[transition-state theory on r²SCAN+rVV10] (101)-oriented alpha-cristobalite SiO2 with a silanol number of 4.9 OH/nm2 (all single silanols), reaction O-SiHCl2* + H2O2 → O-SiCl2(OH)* + H2O (oxidant's insertion; following O-H* + SiHCl3 → O-SiHCl2* + HCl; the grafted Si is bonded to one O of the surface), cell area 1.63 nm² (remark: not checked against measurements; a lower path may exist): log10 of the reaction rate per free site (s⁻¹) from the gas phase at 1 Torr and 100 °C = -0.1, log10 of the reaction rate per free site (s⁻¹) from the gas phase at 1 Torr and 200 °C = 0.1, log10 of the reaction rate per free site (s⁻¹) from the gas phase at 1 Torr and 300 °C = 0.2, log10 of the reaction rate per free site (s⁻¹) from the gas phase at 1 Torr and 400 °C = 0.3, base-10 logarithm of the forward reaction rate constant (s⁻¹) from the adsorbed complex at 100 °C = 2.2, base-10 logarithm of the forward reaction rate constant (s⁻¹) from the adsorbed complex at 200 °C = 4.2